First-principles data

Task: estimate the r2SCAN+D3(BJ) result for C4H8N2O4 (space group #12) (under +2.4% shear between [100] and [010]) (remark: doubtful).
Answer: CBM effective mass 1.81 m₀

Q: What does HSE06+D3(BJ) give for SO3 (space group #14) (+1% axial strain in the [001] direction)?
A: The calculated direct band gap is 7.614 eV.

Task: estimate the HSE06 result for Zn4NaAs3 (space group #166) (+0.8% axial strain in the [11-20] direction).
Answer: calculated direct band gap 0.762 eV, E_strain 0.449 meV/atom and σ_uniaxial (tensile > 0) 0.822 GPa

Q: What does PET-OMAD-S (machine-learned potential) give for Hg2MgS2Se (space group #107)?
A: The second-order elastic constant C44 is 24.04 GPa, the Poisson's ratio (Voigt–Reuss–Hill average) is 0.315, the longitudinal sound speed in the polycrystalline material is 3.686 km s⁻¹, the polycrystalline shear wave velocity is 1.917 km s⁻¹ and the Debye temperature from elastic wave velocities is 233.3 K.

Q: What does PBEsol give for Tb3Ga5O12 (space group Ia-3d)?
A: The calculated energy gap is 0.0 eV.

Q: What does PET-MAD-S 1.6 (machine-learned potential) give for CdPdSr2 (space group #123)?
A: The lowest zone-centre optic mode frequency (negative when imaginary) is 70.42 1/cm.

Task: estimate the AM05 result for Al4CuNi2 (space group #166).
Answer: ΔEf -0.2 eV per atom

Q: What does HSE06 give for Co7Mn (space group #123)?
A: The total magnetic moment per atom is 1.4 μB per atom.

Q: What does MEAM (force field) give for Pd5Cu (space group Cmmm) (+1.5% biaxial strain in the (001) plane)?
A: The E_strain is 2.366 meV/atom and the mean in-plane normal stress in the tension-positive convention is 1.708 GPa.

Q: What does MS-B86bl give for Ge2SnTe4 (space group #12)?
A: The density of states within about 0.2 eV of the Fermi energy is 0.403 states/eV per atom.

Task: estimate the r2SCAN result for Y3CoZn2 (space group P4/mmm) (at 2 GPa).
Answer: atomic volume 21 Å3/atom

Q: What does PBEsol+DMFT give for MoVTi2Te8 (space group #25)?
A: The largest long-lived d-shell local moment in the paramagnetic state is 0.652 μB, the maximum instantaneous local moment of a d shell is 2.004 μB and the effective mass enhancement is 1.394.

Task: estimate the MACE-MPA-0 (machine-learned potential) result for W2V2TaSi10 (space group #139).
Answer: bulk modulus B 236 GPa

Q: What does r2SCAN give for HfMo3C2N2 (space group C2/m)?
A: The ΔEf is -0.5 eV per atom.

Q: What does r2SCAN-L give for AlPb4Ca5 (space group #123)?
A: The density of states within about 0.2 eV of the Fermi energy is 0.391 states/eV per atom.

Q: What does PET-OMat-S (machine-learned potential) give for ordered In0.8Al0.2P0.2Sb0.8 (space group #160)?
A: The atomic volume is 33 Å3/atom.